First-principles data

compound & system & method & remark & monolayer formation energy per molecule from the uncoated substrate and the vapor (negative values favorable) [eV] & φ (uncoated substrate) [eV] \\
\hline
bare Cu(111) & ordered monolayer of the alcohol C8H18O (R-OH → RO* + ½ H2, R = octyl), 5.21 molecules per nm², 2 per cell & r2SCAN+rVV10 on rev-vdW-DF2 geometries & not checked against measurements & -0.94 & 4.95 \\